DFT results

B1 Na1 O3 Sr1 (Pnma, #62) was studied in DFT-HSE06, where its calculated least direct gap equals 5.93 eV, its density equals 3.84 g/cm³ and its energy above competing phases equals 8 meV/atom. Experiment gives B1 Na1 O3 Sr1 (P21/c) a density of 3.824 g/cm³ (X-ray density, powder X-ray diffraction).

Si2P4O3F2 (C2) was studied in DFT-r2SCAN, where its volume equals 19.6 Å³ per atom.

Within r2SCAN+rVV10, Cs1 I3 Sc1 (P63/mmc, #194) is found to have a volume of 39.3 Å³ per atom.

double perovskite Cs2NaSbCl6 (Fm-3m, #225) was studied in DFT-HSE06, where its volume equals 32.2 Å³ per atom.

Ca1 Pd1 Zn1 (Pnma, #62) was studied in r2SCAN, from the optical spectrum, where its plasma energy of the free electrons equals 4.91 eV.

Within at 0 K, r2SCAN, F8 Li1 N2 Na1 W2 (P1, #1) is found to have a largest clamped Pockels coefficient r of 18.03 pm/V, a clamped n³r in the best direction of 114.9 pm/V and a largest clamped n³r over the permittivity along the field of 13.16 pm/V.

Al1 B1 F7 Li1 (R3, #146) was studied in DFT-r2SCAN, where its electronic permittivity equals 1.70.

Within DFT-r2SCAN, Ru1 Zn3 (I4/mmm, #139) is found to have a density of 9.11 g/cm³, an energy above competing phases of 61 meV/atom, a cohesive energy of 2.79 eV/atom and a states at Fermi level of 0.39 per eV per atom.

Within r2SCAN+rVV10, I2 O5 Sc2 Sr3 (Cmcm, #63) is found to have an energy of formation of -3.18 eV per atom.

Within DFT-r2SCAN, Au1 Ge1 Te2 (R-3m, #166) is found to have a density of 8.82 g/cm³, an energy above competing phases of 89 meV/atom, a cohesive energy of 2.96 eV/atom and a states at Fermi level of 0.46 per eV per atom.

Within r2SCAN+rVV10, Ca1 Ru1 Si1 (P4/nmm, #129) is found to have a volume of 19.8 Å³ per atom.

Sb1 Ti1 Zr1 (P4/nmm, #129) was studied in phonons alone in PBEsol, at 300 K, where its mean free path of electrons at 300 K equals 7.1 nm.

Bi2BrF7 (Imm2) was studied in r2SCAN+rVV10, where its volume equals 15.0 Å³ per atom.

Within time-dependent LDA, B1 Ru1 (P-6m2, #187) is found to have a main peak of electron energy loss by TDDFT of 28.0 eV.

Within DFT-r2SCAN, MgHSCl (Pmn21) is found to have an energy of formation of -1.30 eV per atom.

Within DFT-r2SCAN, LiOsAl2 (P4/mmm) is found to have a calculated band gap of 0.00 eV.